Simulation summary

Crystal, Symmetry, System, Method, D(E) averaged from about 0.4 eV below to about 0.4 eV above E_F [states/eV per atom]
Sr3Cu2O7, I4/mmm, "Ca substituting for Sr (9-fold site), 1 in 12", r2SCAN+D3(BJ)-ATM+SOC, 0.483